## Sn₃Ge₃Si₂ (Pm), Al_Sn (next to 3 Ge and 1 Sn), site fraction 1/12
LDA results
remark: doubtful: it includes the strain energy of another functional's geometry
substitution energy E_sub: 0.10 eV

## 4H-tin disulfide, rhenium on the tin site, 1/8 substitution
rVV10 results
substitution energy E_sub: 0.51 eV